Computed values

crystal, case, functional, remark, "Ga dopant segregation energy referenced to the mid-film position, negative for favorable segregation [eV per Ga]"
vacuum-separated Hf0.5Zr0.5O2 (001) slab containing 6 cation planes and constructed from the non-centrosymmetric orthorhombic structure (space group Pca2_1), "polar axis c, Hf and Zr in alternate planes, 1×2 cell, with 2 × (OH⁻ added on the positive face and H⁺ added on the negative face), doped with 2 Ga for Hf and 1 O vacancy per 53 Å² cell, dopants in the outermost cation layer at the polarization's negative face", r2SCAN+rVV10, this method missed its lab check; includes a lasting rearrangement of the host; the doped film is only metastable with the dopants in the middle; includes a lasting rearrangement of the host with the dopants in the middle; includes a rearrangement of a face with the dopants in the middle, -0.898
"substrate-free ZrO2 film 6 cation layers thick, cut parallel to the (101) plane of the tetragonal P42/nmc crystal", "indexed on a 3.6 × 3.6 × 5.2 Å cell, bare, doped with 2 Ga for Zr and 1 O vacancy per 45 Å² cell, dopants in the outermost cation layer", one-shot HSE06 on r2SCAN+rVV10 orbitals and geometries, the same calculation in r2SCAN+rVV10 missed its lab check; the doped film is only metastable with the dopants in the middle, -0.667